Simulation summary

CH$_3$C(CH$_3$)NCHCH$_2$ adspecies on the Al termination of Ni$_2$Al$_3$(10$\bar{1}$1) was studied in rev-vdW-DF2 (remark: this method missed its lab check), where its chemisorption or physisorption energy (negative if bound) equals -2.89 eV and its E$_{form}$ (ref. CH$_4$(g), NH$_3$(g), H$_2$(g)) equals 2.98 eV.